the gas-phase reaction Mo(MeCp)(CO)2(NO) + Si(OH)4 → Mo(OSi(OH)3)(CO)2(NO) + MeCpH, second reactant: a molecular model of a silanol, in a model with no Si-H; surface modeled: silica; MeCpH: 1-methylcyclopentadiene | ωB97X-D3(BJ) (remark: the new group bends back onto the metal, which a surface may not allow) | ΔS of reaction at 1 bar and 298 K 8.3 J/(mol K) | ΔZPVE from reactants to products -0.2 kJ/mol